DFT results

Al2InN3 [Imm2], +2.4% biaxial strain in the (001) plane / DFT-HSE06 / computed E_g 2.97 eV
MgSrBr2 [R-3m] / DFT-PBEsol / computed E_g 0.42 eV
V4NbZr [F-43m], +1% uniaxial strain along [111] / DFT-HSE06 / computed E_g 0.00 eV
KHI2 [I4/mcm], +3% biaxial strain in the (001) plane, other dimensions held / r2SCAN+D3(BJ)-ATM / computed E_g 4.31 eV
Zr2RuN3 [P-3m1] / DFT-HSE06 / computed E_g 0.00 eV
AuCuIn2O4 [P-6m2], at 4 GPa / DFT-HSE06 / computed E_g 1.32 eV
AuTa [Cmcm] / DFT (LDA) / computed E_g 0.00 eV
AgPtMo5Nb [Pmm2] / r2SCAN+SOC / computed E_g 0.00 eV
ZnCd3S2Se2 [P3m1] / EV93 / computed E_g 1.46 eV
CoW [Pmma] / TASK / computed E_g 0.00 eV
AlRu2Si [Fm-3m], -0.5% uniaxial strain along [110] / DFT (LDA) / computed E_g 0.00 eV
Al2InSc2N5 [C2/m], -1% biaxial strain in the (001) plane / HISS / computed E_g 3.69 eV
Ag2RhBa [R3m] / DFT-r2SCAN / computed E_g 0.00 eV
Al2Ca3As4 [C2/c], -1.2% biaxial strain in the (010) plane / DSH / computed E_g 1.83 eV
GaPOS3 [P1] / DFT-HSE06 / computed E_g 4.17 eV
CsH2I [Pmmn] / rVV10 / computed E_g 4.09 eV